Simulation summary

With DFT (PBEsol), we obtain for K3OBr (space group Pm-3m, No. 221) (remark: without LO-TO splitting) a top zone-centre optical mode of 246 cm⁻¹.
Calculations on Pd7Au intermetallic (space group Fm-3m, No. 225) with DFT (PBEsol) yield a mean atomic volume of 14.8 Å3/atom.